Calculated properties

PBEsol on HSE06 geometries run on wurtzite AlN in P63mc, Ge on Al's site next to Li on Al's site, charge 0, spin 1/2, about Cs symmetry, nucleus: Al with 4 N at 1.87 to 1.90 Å, 1.89 Å from the atom with the most spin (remark: the isotropic part lacks core polarization) finished: ²⁷Al isotropic hyperfine coupling constant = -19.6 MHz, axial part b of the aluminum-27 hyperfine interaction (A∥ = A_iso + 2b) = 0.83 MHz
r2SCAN on HSE06 geometries run on α-alumina in R-3c, point defect Nb_Al, charge -1, spin 3/2, about C3 symmetry, nucleus: Al with 6 O at 1.87 to 1.98 Å, 2.68 Å from the atom with the most spin (remark: the isotropic part lacks core polarization) finished: ²⁷Al isotropic hyperfine coupling constant = -3.13 MHz, axial part b of the aluminum-27 hyperfine interaction (A∥ = A_iso + 2b) = 1.03 MHz
DFT-HSE06 run on ordered Hf0.5Zr0.5O2 in Pc, Al_Zr-Sc_Hf pair, polar orthorhombic phase, Hf and Zr in alternate (001) planes, charge -1, spin 1/2, about C1 symmetry, nucleus: Al with 6 O at 1.92 to 2.00 Å, part of the defect, 1.94 Å from the atom with the most spin (remark: this charge is never the stable one; the isotropic part lacks core polarization) finished: ²⁷Al isotropic hyperfine coupling constant = -25.4 MHz, axial part b of the aluminum-27 hyperfine interaction (A∥ = A_iso + 2b) = 1.03 MHz
DD-PBE0 on HSE06 geometries run on wurtzite gallium nitride in P63mc, Al_Ga-Fe_Ga pair, charge 0, spin 5/2, about C1 symmetry, nucleus: Al with 4 N at 1.89 to 1.91 Å, part of the defect, 3.18 Å from the atom with the most spin (remark: the isotropic part lacks core polarization) finished: ²⁷Al isotropic hyperfine coupling constant = 2.67 MHz, axial part b of the aluminum-27 hyperfine interaction (A∥ = A_iso + 2b) = 0.64 MHz
PBEsol on HSE06 geometries run on 4H-silicon carbide, Al_Si-Sc_Si pair, 4H polytype, charge -1, spin 1/2, on the hexagonal site of Si and the quasi-cubic site of Si, about Cs symmetry, nucleus: Al with 4 C at 1.95 to 1.99 Å, part of the defect, 1.99 Å from the atom with the most spin (remark: the isotropic part lacks core polarization) finished: ²⁷Al isotropic hyperfine coupling constant = -16.0 MHz, axial part b of the aluminum-27 hyperfine interaction (A∥ = A_iso + 2b) = 1.82 MHz